DFT results

[r2SCAN+rVV10//rev-vdW-DF2] dissociation of adsorbed SiHBr₂ into adsorbed SiBr₂ and H on Mo(111) (remark: the same calculation in rev-vdW-DF2 missed its lab check; the path may rise further; only an estimate, as no saddle converged; further bonds break past the saddle): activation barrier from the adsorbed reactant = 0.25 eV